Crystal & Space group & Case & Theory & Result \\
\hline
tetragonal DyTi2Ga4 & #139 & (101)-oriented surface & r2SCAN & specific surface energy 1.39 J m⁻² \\
monoclinic Na6Ti2O7 & #13 & - & r2SCAN & V/N 14.0 Å³ per atom \\
Ba2RhGe & R3m & - & r2SCAN & mass per unit volume 4.95 g/cm^3; formation energy with respect to competing phases 47 meV/atom; cohesive energy (E_coh) 3.91 eV/atom; Fermi-level density of states 0.81 per eV per atom \\
Nb2SbO6F & Imma & - & r2SCAN & mass per unit volume 4.97 g/cm^3; formation energy with respect to competing phases 180 meV/atom; cohesive energy (E_coh) 5.75 eV/atom \\
tetragonal ZrAsS & #129 & - & HSE06+D3 & formation energy from the elements -1.39 eV/atom \\
monoclinic Be2Si2As3P & #5 & - & r2SCAN & net magnetic moment μ 0.00 Bohr magnetons per atom \\
triclinic Sr3Ga2O6 & #2 & - & HSE06 & calculated smallest direct band-gap energy E_g,dir 4.36 eV \\
orthorhombic ThNi2 & #65 & (101)-oriented surface, without spin polarization & r2SCAN & specific surface energy 1.39 J m⁻² \\
hexagonal TiCrC2 & #194 & - & r2SCAN & net magnetic moment μ 0.00 Bohr magnetons per atom \\
orthorhombic MnFeGa & #62 & - & r2SCAN & G 70 GPa; modulus of elasticity in tension 178 GPa \\
rhombohedral RbInBr2 & #166 & - & r2SCAN+rVV10 & K_0 19 GPa \\
orthorhombic TaSi & #71 & - & r2SCAN & net magnetic moment μ 0.00 Bohr magnetons per atom \\